First-principles data

crystal  system  theory  remark  distance from Co to its nearest atom [Å]
additional cobalt atom in the amorphous Zr2Al2O7 matrix  charge +1, mean over cells' lowest sites  r2SCAN  this method missed its lab check; a learned potential made the glass  2.00